Simulation summary

Crystal & Space group & Theory & Result & experiment \\
\hline
Y2ScCu2AgO6 & C2, No. 5 & r2SCAN & mass per unit volume 5.177 g cm⁻³; mean nearest-neighbor separation 1.966 Å; lattice parameter a 5.940 Å; b 10.23 Å; c-axis length 6.180 Å; angle β between the conventional lattice vectors a and c 109.0 deg & - \\
Sc2TaAsO8 & Cmmm, No. 65 & r2SCAN & mass per unit volume 5.860 g cm⁻³; mean nearest-neighbor separation 1.906 Å; lattice parameter a 6.513 Å; b 6.753 Å; c-axis length 6.105 Å; average Sc-site bond length (6 nearest neighbors) 2.091 Å & - \\
BeSe & P63/mmc & r2SCAN & mass per unit volume 4.925 g cm⁻³; mean nearest-neighbor separation 2.458 Å; lattice parameter a 3.514 Å; c-axis length 5.548 Å; average Be-site bond length (6 nearest neighbors) 2.458 Å & BeSe (zincblende, F-43m): density = 4.32 g/cm³ (calculated density) \\
SnSi3CGe3 & Pm & r2SCAN & mass per unit volume 4.462 g cm⁻³; mean nearest-neighbor separation 2.208 Å; lattice parameter a 6.669 Å; b 3.818 Å; c-axis length 6.720 Å; angle β between the conventional lattice vectors a and c 109.7 deg & - \\
ordered Mg0.25Zn0.75Se & Amm2, No. 38 & r2SCAN & mass per unit volume 4.495 g cm⁻³; mean nearest-neighbor separation 2.456 Å; lattice parameter a 4.082 Å; b 9.805 Å; c-axis length 9.901 Å; average nearest-neighbor distance around Mg (CN = 4) 2.545 Å & - \\
LiLuS2 & P-3m1, No. 164 & HSE06 & mass per unit volume 5.161 g cm⁻³; mean nearest-neighbor separation 2.695 Å; lattice parameter a 3.783 Å; c-axis length 6.387 Å; average Lu-site bond length (6 nearest neighbors) 2.685 Å & - \\
AgCoSe2 & C2/m, No. 12 & r2SCAN & mass per unit volume 6.720 g cm⁻³; mean nearest-neighbor separation 2.406 Å; average nearest-neighbor distance around Se (CN = 4) 2.406 Å & - \\
ordered In0.2Ga0.6Al0.2P & Imm2, No. 44 & r2SCAN & mass per unit volume 3.934 g cm⁻³; mean nearest-neighbor separation 2.387 Å; lattice parameter a 3.918 Å; b 3.918 Å; c-axis length 27.82 Å; average P-site bond length (4 nearest neighbors) 2.404 Å & - \\
Sn3S3Se2Te & R3 & r2SCAN+D3(BJ) & mass per unit volume 5.288 g cm⁻³; mean nearest-neighbor separation 2.649 Å; lattice parameter a 6.569 Å; c-axis length 18.60 Å; average Sn-site bond length (6 nearest neighbors) 2.683 Å & - \\
GeSeSO8 & Cm & r2SCAN+D3(BJ) & mass per unit volume 3.565 g cm⁻³; mean nearest-neighbor separation 1.594 Å; c-axis length 4.543 Å; angle β between the conventional lattice vectors a and c 97.71 deg; average nearest-neighbor distance around S (CN = 4) 1.499 Å; average nearest-neighbor distance around Se (CN = 4) 1.665 Å & - \\
CeAg2Cd & Fm-3m, No. 225 & PBEsol & mass per unit volume 9.119 g cm⁻³; mean nearest-neighbor separation 3.025 Å; lattice parameter a 6.987 Å; average Cd-site bond length (8 nearest neighbors) 3.025 Å & - \\
MgHg2ZnTe4 & P3m1 & r2SCAN & mass per unit volume 6.236 g cm⁻³; mean nearest-neighbor separation 2.764 Å; lattice parameter a 4.536 Å; c-axis length 14.96 Å; average Mg-site bond length (4 nearest neighbors) 2.788 Å & - \\